We ran DFT-r2SCAN on the (101) surface of Ta4MnSi in P4/mcc (5.8 Å film) and found that its DOS near EF (about ±0.2 eV) is 1.010 states/eV per atom.
When ordered Hf0.75Zr0.25Si2 in #8 is calculated with rSCAN (remark: doubtful: it includes the strain energy of another functional's geometry), the formation energy from the elements is -0.60 eV atom⁻¹.
When NiCuIn4 (101) in #123 (10.7 Å thin film) is calculated with DFT (LDA), the WF is 4.28 eV.
We ran DFT-HSE06 on ordered W0.5Mo0.5 (100) in #129 (6.7 Å thin film) and found that its DOS near EF (about ±0.2 eV) is 0.614 states/eV per atom.
We ran DFT (LDA) on ordered YSc6Se7.5S0.5 in #115 and found that its DOS near EF (about ±0.4 eV) is 0.455 states/eV per atom.
When the (110) surface of Ir2ZnGa in P4/mmm (10.6 Å film) is calculated with r2SCAN+SOC (remark: doubtful), the DOS near EF (about ±0.2 eV) is 0.533 states/eV per atom.
We ran DFT-PBEsol on MnPd4Cu4 (110) in #139 (11.1 Å thin film) and found that its specific surface energy is 1.76 J m⁻².
When the (110) surface of chalcopyrite AgGaS2 in I-42d (4.0 Å film) is calculated with DFT-PBEsol, the E_vac − E_CBM is 3.78 eV.
We ran DFT-r2SCAN on a neutral Y-on-Au antisite (8-fold site) in Y5RhAu4 in P4/mmm (40-atom cell) and found that its DOS near EF (about ±0.4 eV) is 0.669 states/eV per atom.
When ordered Ta0.5Nb1.5Ru in #38 is calculated with MACE-MPA-0 (machine-learned potential), the V/N is 16.6 A^3/atom.
When a neutral In interstitial in TlHgInCl6 in P312 (27-atom cell) is calculated with DFT-PBEsol, the total spin moment per cell is 1 Bohr magnetons and the largest local magnetic moment (spin contribution) is 0.328 Bohr magnetons.
We ran DFT-HSE06 on Cr4Ga (101) in #87 (7.9 Å thin film) and found that its calculated bandgap energy is 0.00 eV.
We ran HSEsol on Ti5Mo3C2N2 in #5 and found that its DOS near EF (about ±0.4 eV) is 0.439 states/eV per atom.
When the Mg_Zn^0 defect in Mg2Cu3Zn in #194 (supercell of 36 atoms) is calculated with DFT-HSE06, the DOS near EF (about ±0.4 eV) is 0.288 states/eV per atom.
We ran PBEsol+DMFT on the V_Nb^0 defect in ordered Ta0.5Nb0.5C in #160 (supercell of 28 atoms) and found that its largest persistent d-electron local moment in the paramagnet is 0.043 Bohr magnetons and its largest instantaneous d-electron local moment is 1.656 Bohr magnetons.
We ran MACE-MPA-0 (machine-learned potential) on PuPd2Si2 (100) in #139 (8.1 Å thin film) (remark: not the ground state) and found that its specific surface energy is 1.33 J m⁻².
When Al5Si (10-10) in #189 (8.4 Å thin film) is calculated with DFT-HSE06, the WF is 4.21 eV.
We ran r2SCAN+SOC on the V_P^0 defect in BaPdP in #187 (supercell of 24 atoms) (remark: doubtful) and found that its DOS near EF (about ±0.4 eV) is 0.405 states/eV per atom.
We ran DFT-HSE06 on the V_C^0 defect (site 5 of 7) in Hf3TaNb3C7 in #8 (supercell of 42 atoms) and found that its DOS near EF (about ±0.4 eV) is 0.217 states/eV per atom.
We ran DFT-PBEsol on a (001)-oriented surface of florenskyite (TiFeP) (13.4 Å thin film) and found that its magnetic moment per atom is 0.17 μ_B/atom.
When Sc4Pd2AuGa in #166 is calculated with MS1, the DOS near EF (about ±0.2 eV) is 0.575 states/eV per atom.
We ran DFT-PBEsol on Pb5GeSe6 in #189 and found that its θD^el is 171.2 K.
When NiCu2Sn4 in #166 is calculated with PET-OMat-S (machine-learned potential), the V/N is 19.9 A^3/atom.
When Hf9Zr13Ta2N24 in P3 (far pair) is calculated with SevenNet-0 (machine-learned potential), the E_int of the pair (< 0 for attraction) is -0.045 eV.
When La5AuSn2 (100) in #55 (12.1 Å thin film) is calculated with BEEF-vdW, the WF is 2.69 eV.
We ran DFT-r2SCAN on the V_Ga^0 defect (site 2 of 3) in MgLa2Au3Ga4 in #115 (30 atoms per supercell, pure elements as reference) and found that its formation energy is 1.42 eV.
We ran DFT-r2SCAN on Ag substituting for Ti in orthorhombic LaTiO3 in Pnma (1 in 8) and found that its lattice parameter along the a axis is 5.666 Å, its unit-cell edge length b is 7.956 Å, its length of lattice vector c is 5.605 Å, its average bond length at the dopant site (6 nearest neighbors) is 2.291 Å and its ΔV/V (per-atom volumes) is 2.859 %.
When Zr2MoFe3 in #166 is calculated with N12, the DOS near EF (about ±0.4 eV) is 1.116 states/eV per atom and the largest local magnetic moment (spin contribution) is 1.575 Bohr magnetons.
When AlB2AsPSb in Cm is calculated with DFT-HSE06, the V/N is 17.4 A^3/atom.
When the V_Hf^0 defect in HfRu2In in #123 (32 atoms per supercell, pure elements as reference) is calculated with DFT-PBEsol, the formation energy is 5.40 eV.
We ran BEEF-vdW on the As_Si defect (site 5 of 8) in GeSi4C2 in #8 (1-in-24 replacement) and found that its DOS near EF (about ±0.4 eV) is 0.191 states/eV per atom.
When MnAu2Ga (110) in #225 (4.5 Å thin film) is calculated with DFT-PBEsol, the specific surface energy is 1.00 J m⁻².